Task: estimate the transition-state theory on RPBE with PBEsol's prefactor result for a single Bi adatom at a close-packed step of V(110) (remark: the same calculation in r2SCAN+rVV10 missed its lab check on barriers; the adatom is metastable, as it's lower once it enters or rearranges the surface).
Answer: Γ_hop per path on the terrace at 25 °C 1.2e+10 s⁻¹ and Γ_hop per path on the terrace at 100 °C 2.8e+10 s⁻¹

Q: What does transition-state theory on PBEsol give for a single Ag adatom at a densely packed step edge of Rh(100) (remark: the same calculation in r2SCAN+rVV10 missed its lab check on barriers)?
A: The Γ_hop per path on the terrace at 25 °C is 5500 s⁻¹, the Γ_hop per path on the terrace at 100 °C is 300000 s⁻¹, the Γ_hop per path on the terrace at 250 °C is 2.9e+07 s⁻¹ and the Γ_hop per path on the terrace at 400 °C is 3.7e+08 s⁻¹.